First-principles data

## (O2)RhF5 in C2/m, #12
r2SCAN+rVV10 results
density of states at the Fermi level: 0.74 per eV per atom